B3LYP-D4/C-PCM predicts that the second intermediate in the aqueous cleavage of the Si-O bond of Si(OSiH<sub>3</sub>)F<sub>2</sub>-OSiH<sub>3</sub> (a cluster model of SiO<sub>2</sub>) by acid hydrolysis with H<sub>3</sub>O⁺ (1 further explicit water, etchant at 1 mol/L, associative path; at this point: adduct) has a Si–O_LG distance (LG: leaving group) of 1.881 Å.

B3LYP-D4/C-PCM predicts that the second intermediate in the aqueous cleavage of the Si-O bond of Si(CF3)(OH)2-OSiH3 (a cluster model of a low-k film or a silane's monolayer) by HF (3 further explicit waters, etchant at 1 mol/L, associative path; at this point: adduct) has a Si–O_LG distance (LG: leaving group) of 1.851 Å, a new Si–F bond length of 1.693 Å and a bond angle between the newly attached and departing groups of 179 deg.

B3LYP-D4/C-PCM predicts that the second intermediate in the aqueous cleavage of the Si-O bond of Si(OH)F2-OH by two HF (3 further explicit waters, etchant at 1 mol/L, its parts already together, associative path; at this point: adduct) has a Si–O_LG distance (LG: leaving group) of 1.836 Å.

B3LYP-D4/C-PCM predicts that the 2nd intermediate of Si-O scission in SiO<sub>2</sub> wet etching (etchant HF, water solvent, cluster model Si(OH)F<sub>2</sub>-OSiH<sub>3</sub>) (no further explicit waters, etchant at 1 mol/L, associative path; at this point: adduct) has a Si–O_LG distance (LG: leaving group) of 1.961 Å.

ωB97X-D3(BJ) gives the product complex of the gas-phase ligand exchange Ir(hfac)(CO)2 + SiH3N(CH3)2 → Ir(N(CH3)2)(CO)2 + SiH3OC(CF3)(CHC(CF3)(O)) (singlet; hfac: hexafluoroacetylacetonate) a Si-O bond distance (bond that forms during the reaction) of 1.84 Å and a Mayer bond order of the new Si–O bond made by the reaction of 1.19.

B3LYP-D4/C-PCM gives the intermediate in H<sub>3</sub>O⁺-mediated acid hydrolysis of the Si-O bond of SiH(GeH<sub>3</sub>)<sub>2</sub>-OH, a SiGe cluster model, in aqueous solution (3 further explicit waters, etchant at 1 mol/L, associative path; at this point: adduct) a Si–O_LG distance (LG: leaving group) of 1.879 Å.

B3LYP-D4/C-PCM gives the fourth transition state in the aqueous cleavage of the Si-O bond of SiF3-OSiH3 (a cluster model of SiO2) by F⁻ (6 further explicit waters, etchant at 1 mol/L, associative path; at this point: H transfer) a Si–O_LG distance (LG: leaving group) of 1.867 Å and a magnitude of the imaginary wavenumber of 550 cm⁻¹.

B3LYP-D4/C-PCM predicts that the first intermediate (INT1) of the SiF<sub>3</sub>-OSiH<sub>3</sub> + OH⁻ reaction in water (Si–O bond cleavage, cluster model of SiO<sub>2</sub>) (4 further explicit waters, etchant at 1 mol/L, associative path; at this point: adduct) has a Si–O_LG distance (LG: leaving group) of 1.662 Å.

ωB97X-D3(BJ) gives an intermediate of the gas-phase reaction Hf(CH3O)3Cp + Si(OH)3(Si(OH)3) → Hf(Si(OH)3)(CH3O)2Cp + Si(OH)3(OCH3) (singlet, whose only reacting bonds are the old Hf-O and the new Si-O; second reactant: a molecular model of an oxygen vacancy, which is an Si-Si bond; surface modeled: silica) a Si-O bond distance (bond that forms during the reaction) of 1.66 Å and a Mayer bond order of the new Si–O bond made by the reaction of 0.98.

B3LYP-D4/C-PCM predicts that TS1 for Si–O bond cleavage in Si(OH)<sub>3</sub>-OSi(OSiH<sub>3</sub>)<sub>3</sub> (SiO<sub>2</sub> cluster model) by aqueous HF<sub>2</sub>⁻ (3 further explicit waters, etchant at 1 mol/L, associative path; at this point: Si-F forms and H transfer) has a Si–O_LG distance (LG: leaving group) of 1.649 Å, a magnitude of the imaginary wavenumber of 161 cm⁻¹, an internuclear distance of the nascent Si–F bond of 2.272 Å and an angle between the forming bond and the leaving-group bond of 79 deg.

B3LYP-D4/C-PCM gives the second transition state in the aqueous cleavage of the Si-O bond of Si(CH2Cl)(CH3)2-OSiH3 (a cluster model of a silylated oxide or low-k film) by OH⁻ (3 further explicit waters, etchant at 1 mol/L, associative path; at this point: Si-O breaks) a Si–O_LG distance (LG: leaving group) of 2.511 Å and a magnitude of the imaginary wavenumber of 77 cm⁻¹.

B3LYP-D4/C-PCM predicts that the fourth transition state in the aqueous cleavage of the Si-O bond of Si-OH at a corner of the cage Si4O6, whose other corners bear H (a cluster model of SiO2) by acid hydrolysis with H3O⁺ (3 further explicit waters, etchant at 1 mol/L, associative path; at this point: Si-O breaks) has a Si–O_LG distance (LG: leaving group) of 2.481 Å and a magnitude of the imaginary wavenumber of 99 cm⁻¹.

B3LYP-D4/C-PCM gives intermediate 3 for Si-O bond breaking by aqueous F⁻ in the SiO<sub>2</sub> model cluster SiF<sub>3</sub>-OSi(OH)<sub>3</sub> (6 further explicit waters, etchant at 1 mol/L, associative path; at this point: adduct) a Si–O_LG distance (LG: leaving group) of 1.738 Å.

ωB97X-D3(BJ) gives the gas-phase reaction Hf(MeCp)2(CH3)2 + cyclo[OSiH2OSiH2OSiH2] → Hf(OSiH2OSiH2OSiH2(cyclo[C(CH3)CHCHCHCH]))(MeCp)(CH3)2 (second reactant: a molecular model of a siloxane ring of three Si; surface modeled: silica) a r(Si-O) for the reacting bond of reactant 2 of 1.64 Å, a Mayer bond order of the second reactant's reacting silicon–oxygen bond of 1.11 and a Hirshfeld atomic charge of Si at the reaction center in reactant 2 of 0.51 e.

B3LYP-D4/C-PCM predicts that the first intermediate in the aqueous cleavage of the Si-O bond of Si(OH)F2-OH by H3PO4 with H3O⁺ (3 further explicit waters, etchant at 1 mol/L, its parts already together, associative path; at this point: adduct) has a Si–O_LG distance (LG: leaving group) of 1.677 Å.

B3LYP-D4/C-PCM predicts that the intermediate in H<sub>3</sub>O⁺-mediated acid hydrolysis of the Si-O bond of Si(OH)<sub>3</sub>-OSiH<sub>3</sub>, a SiO<sub>2</sub> cluster model, in aqueous solution (6 further explicit waters, etchant at 1 mol/L, associative path; at this point: adduct) has a Si–O_LG distance (LG: leaving group) of 1.709 Å.

B3LYP-D4/C-PCM gives TS1 for Si–O bond cleavage in Si(OH)<sub>2</sub>F-OSiH<sub>3</sub> (SiO<sub>2</sub> cluster model) by aqueous OH⁻ (4 further explicit waters, etchant at 1 mol/L, associative path; at this point: Si-O forms and 2 H transfers) a Si–O_LG distance (LG: leaving group) of 1.653 Å, a magnitude of the imaginary wavenumber of 125 cm⁻¹, an internuclear distance of the nascent Si–O bond of 2.127 Å and an angle between the forming bond and the leaving-group bond of 84 deg.

B3LYP-D4/C-PCM predicts that the second intermediate in the aqueous cleavage of the Si-O bond of Si(OH)2F-OSiH3 (a cluster model of SiO2) by HF (1 further explicit water, etchant at 1 mol/L, associative path; at this point: adduct) has a Si–O_LG distance (LG: leaving group) of 1.896 Å.

B3LYP-D4/C-PCM gives the second intermediate in the aqueous cleavage of the Si-O bond of Si(OH)F2-OH by HF with HCl (3 further explicit waters, etchant at 1 mol/L, its parts already together, associative path; at this point: adduct) a Si–O_LG distance (LG: leaving group) of 1.846 Å.

B3LYP-D4/C-PCM predicts that the intermediate in the aqueous cleavage of the Si-O bond of Si(OH)2-O in the ring Si(OH)2O(SiH2O)2 (a cluster model of strained SiO2) by F⁻ with NH4⁺ (3 further explicit waters, etchant at 1 mol/L, its parts already together, associative path; at this point: adduct) has a Si–O_LG distance (LG: leaving group) of 1.807 Å, a new Si–F bond length of 1.702 Å and a bond angle between the newly attached and departing groups of 174 deg.

B3LYP-D4/C-PCM gives the intermediate in the aqueous cleavage of the Si-O bond of Si(OH)2-O in the ring Si(OH)2O(SiH2O)2 (a cluster model of strained SiO2) by HO2⁻ (keeping its O-O bond) (3 further explicit waters, etchant at 1 mol/L, associative path; at this point: adduct) a Si–O_LG distance (LG: leaving group) of 1.757 Å.

B3LYP-D4/C-PCM predicts that TS3 of aqueous Si-O bond cleavage in SiF<sub>3</sub>-OSi(OH)<sub>3</sub> (a SiO<sub>2</sub> cluster model) by H<sub>2</sub>O<sub>2</sub> with its O-O bond intact (3 further explicit waters, etchant at 1 mol/L, associative path; at this point: H transfer) has a Si–O_LG distance (LG: leaving group) of 1.872 Å and a magnitude of the imaginary wavenumber of 450 cm⁻¹.

B3LYP-D4/C-PCM predicts that the second transition-state structure for breaking the Si-O bond between Si(OSiH<sub>3</sub>)F<sub>2</sub> and OSiH<sub>3</sub> in a SiO<sub>2</sub> cluster model through acid hydrolysis by H<sub>3</sub>O⁺ in aqueous solution (2 further explicit waters, etchant at 1 mol/L, associative path; at this point: H transfer) has a Si–O_LG distance (LG: leaving group) of 1.613 Å and a magnitude of the imaginary wavenumber of 318 cm⁻¹.

B3LYP-D4/C-PCM predicts that the third transition state in the aqueous cleavage of the Si-O bond of Si(OH)2-O in the ring Si(OH)2O(SiH2O)3 (a cluster model of SiO2) by HF with HCl (3 further explicit waters, etchant at 1 mol/L, its parts already together, associative path; at this point: H transfer) has a Si–O_LG distance (LG: leaving group) of 1.884 Å and a magnitude of the imaginary wavenumber of 394 cm⁻¹.

B3LYP-D4/C-PCM gives the second saddle point on the path by which water, aided by HF, cleaves the Si–O bond of the SiO<sub>2</sub> model compound Si(OSiH<sub>3</sub>)<sub>3</sub>-OH in aqueous solution (3 further explicit waters, etchant at 1 mol/L, associative path; at this point: Si-O breaks) a Si–O_LG distance (LG: leaving group) of 2.210 Å and a magnitude of the imaginary wavenumber of 80 cm⁻¹.

B3LYP-D4/C-PCM predicts that the initial intermediate of aqueous acid hydrolysis with H<sub>3</sub>O⁺ of the Si-O bond in Si(OSiH<sub>3</sub>)F<sub>2</sub>-OSiH<sub>3</sub>, a cluster model for SiO<sub>2</sub> (4 further explicit waters, etchant at 1 mol/L, associative path; at this point: adduct) has a Si–O_LG distance (LG: leaving group) of 1.669 Å.

B3LYP-D4/C-PCM gives the second transition state in the aqueous cleavage of the Si-O bond of Si(OH)3-OH by water (no further explicit waters, etchant at 1 mol/L, associative path; at this point: Si-O breaks and H transfer) a Si–O_LG distance (LG: leaving group) of 1.905 Å and a magnitude of the imaginary wavenumber of 1253 cm⁻¹.

B3LYP-D4/C-PCM gives the second transition state in the aqueous cleavage of the Si-O bond of Si(OSiH3)F2-OSiH3 (a cluster model of SiO2) by water (6 further explicit waters, in pure water, associative path; at this point: 2 H transfers) a Si–O_LG distance (LG: leaving group) of 1.651 Å and a magnitude of the imaginary wavenumber of 453 cm⁻¹.

B3LYP-D4/C-PCM gives aqueous Si(CH3)2-O in the ring Si(CH3)2O(SiH2O) (reactant, before attack at the bond written as a dash) a Si–O_LG distance (LG: leaving group) of 1.710 Å.

B3LYP-D4/C-PCM predicts that the fourth intermediate in the aqueous cleavage of the Si-O bond of SiF3-OSn(OH)3 (a cluster model of a silicate of Sn) by H3PO4 (3 further explicit waters, etchant at 1 mol/L, associative path; at this point: adduct) has a Si–O_LG distance (LG: leaving group) of 1.845 Å.

B3LYP-D4/C-PCM predicts that the second transition state in the aqueous cleavage of the Si-O bond of Si(OSiH3)(OH)2-OH (a cluster model of SiO2) by H2PO4⁻ (3 further explicit waters, etchant at 1 mol/L, associative path; at this point: H transfer) has a Si–O_LG distance (LG: leaving group) of 1.843 Å and a magnitude of the imaginary wavenumber of 722 cm⁻¹.

B3LYP-D4/C-PCM gives the second transition state in the aqueous cleavage of the Si-O bond of Si(OH)3-OH by OH⁻ with N(CH3)4⁺ (3 further explicit waters, etchant at 1 mol/L, its parts already together, associative path; at this point: Si-O breaks) a Si–O_LG distance (LG: leaving group) of 2.382 Å and a magnitude of the imaginary wavenumber of 174 cm⁻¹.